Computed values

Formula  System  Theory  Remark  Result
water attack on cluster-modeled SiCN (Si(NH$_2$)$_3$-N(CH$_3$)SiH$_3$) with Si-N bond rupture in aqueous solution  associative mechanism, in pure water, 3 extra water molecules treated explicitly  PBE0-D3(BJ)/SMD//B3LYP-D4  this method missed its lab check; ωB97M-V's Si-N barriers are far below those from measured etch rates  effective activation Gibbs energy at 25 °C (maximum rise above the lowest preceding minimum, reactants included) 81.0 kJ/mol; log10 of the pseudo-first-order Eyring rate constant per bond in s⁻¹ at 25 °C in pure water -1.4
Si-Ge bond breaking by HF(aq) in SiGe modeled as a Si(GeH$_3$)(OH)$_2$-GeH$_3$ cluster  6 additional explicit water molecules, 1 M etchant, associative mechanism  PBE0-D3(BJ)/SMD//B3LYP-D4  this method missed its lab check; ωB97M-V's barriers for Ge and SiGe are far above those from measured etch rates  effective activation Gibbs energy at 25 °C (maximum rise above the lowest preceding minimum, reactants included) 57.6 kJ/mol; log10 of the Eyring rate constant per bond (s⁻¹) at 25 °C and 1 M etchant 2.7
Si(OH)$_3$–GeH$_3$ + H2O (aqueous Si–Ge cleavage assisted by NH$_3$, SiGe cluster model)  3 added explicit waters, c(etchant) = 1 mol/L, associative path instead of the lowest path located  LC-ωPBE-D3(BJ)/SMD//B3LYP-D4  this method missed its lab check; ωB97M-V's barriers for Ge and SiGe are far above those from measured etch rates  effective activation Gibbs energy at 25 °C (maximum rise above the lowest preceding minimum, reactants included) 59.8 kJ/mol
aqueous-phase oxidation of Si(OH)$_3$-Ge(SiH$_3$)$_3$ (a model cluster for SiGe) with H$_2$O$_2$ at the Si-Ge bond  pathway other than the lowest located, oxidation via two or more elementary steps, 3 additional waters treated explicitly, 1 molar etchant  ωB97M-V/SMD//B3LYP-D4  this method missed its lab check; ωB97M-V's barriers for Ge and SiGe are far above those from measured etch rates  effective activation Gibbs energy at 25 °C (maximum rise above the lowest preceding minimum, reactants included) 100.1 kJ/mol
aqueous H$_2$SO$_5$ oxidation of the Si-C bond in a Si(OH)$_2$F-CH$_3$ cluster representing low-k SiCOH  cluster + 3 explicit waters, 1 mol dm⁻³ etchant as a preassociated complex, competing non-lowest path, multistep oxidation  ωB97M-V/SMD//B3LYP-D4  this method missed its lab check; probably too high, as this functional overestimates saddles with a long O-O bond  effective activation Gibbs energy at 25 °C (maximum rise above the lowest preceding minimum, reactants included) 149.6 kJ/mol
the aqueous oxidation of the Si-Ge bond of SiH(GeH3)(OH)-GeH3 (a cluster model of SiGe) by peracetic acid with HF  3 further explicit waters, etchant at 1 mol/L, its parts already together, an alternative to the lowest path found, multistep oxidation  ωB97M-V/C-PCM//B3LYP-D4  this method missed its lab check; ωB97M-V's barriers for Ge and SiGe are far above those from measured etch rates  effective activation Gibbs energy at 25 °C (maximum rise above the lowest preceding minimum, reactants included) 89.0 kJ/mol
the aqueous cleavage of the Ge-Ge bond of Ge(GeH3)2(OH)-GeH3 (a cluster model of germanium) by HF with H3O⁺  3 further explicit waters, etchant at 1 mol/L, its parts already together, an alternative to the lowest path found, direct path with no adduct  PBE0-D3(BJ)/SMD//B3LYP-D4  this method missed its lab check; ωB97M-V's barriers for Ge and SiGe are far above those from measured etch rates  effective activation Gibbs energy at 25 °C (maximum rise above the lowest preceding minimum, reactants included) 154.9 kJ/mol
the aqueous cleavage of the Si-O bond of Si(OH)2F-OSiH3 (a cluster model of SiO2) by HF2⁻  2 further explicit waters, etchant at 1 mol/L, an alternative to the lowest path found, associative path  ωB97M-V/SMD//B3LYP-D4  this method missed its lab check  effective activation Gibbs energy at 25 °C (maximum rise above the lowest preceding minimum, reactants included) 32.9 kJ/mol
Si–C bond cleavage in the SiC or SiCO cluster model Si(OH)$_3$-CH$_2$SiH$_3$ by HF in aqueous solution  6 added explicit waters, c(etchant) = 1 mol/L, associative path instead of the lowest path located  PBE0-D3(BJ)/SMD//B3LYP-D4  this method missed its lab check  effective activation Gibbs energy at 25 °C (maximum rise above the lowest preceding minimum, reactants included) 169.6 kJ/mol
wet-etch reaction in which liquid water breaks the Si-Si bond of silicon modeled as a SiH$_2$(SiH$_3$)-SiH$_3$ cluster  direct mechanism in pure water, no adduct, 4 extra explicit H2O  PBE0-D3(BJ)/SMD//B3LYP-D4  this method missed its lab check  effective activation Gibbs energy at 25 °C (maximum rise above the lowest preceding minimum, reactants included) 122.8 kJ/mol; log10 of the pseudo-first-order Eyring rate constant per bond in s⁻¹ at 25 °C in pure water -8.7
HF$_2$⁻ attack on a Sn(OH)-OSnOH cluster representing SnO with Sn–O bond rupture in aqueous medium  microsolvated by 3 extra waters, 1 mol/L etchant, metal binds the entering ligand first  r2SCAN-D4/SMD//B3LYP-D4  this method missed its lab check; rough, as its top isn't a saddle; the metal has fewer neighbors than in many solids, so may react far more easily than its film; the metal may hold too few waters; ωB97M-V's barriers on metals are below measured ones; forms with a further bridge, which can be much lower, were left out  effective activation Gibbs energy at 25 °C (maximum rise above the lowest preceding minimum, reactants included) 26.5 kJ/mol; log10 of the Eyring rate constant per bond (s⁻¹) at 25 °C and 1 M etchant 8.1
OH⁻(aq) cleaving the Ge-Ge bond of Ge(OH)-Ge at a corner of a ten-atom germanium cluster capped with H modelling a (111) surface  3 additional explicit water molecules, 1 M etchant, direct pathway without adduct formation  LC-ωPBE-D3(BJ)/SMD//B3LYP-D4  this method missed its lab check; ωB97M-V's barriers for Ge and SiGe are far above those from measured etch rates  effective activation Gibbs energy at 25 °C (maximum rise above the lowest preceding minimum, reactants included) 106.0 kJ/mol; log10 of the Eyring rate constant per bond (s⁻¹) at 25 °C and 1 M etchant -5.8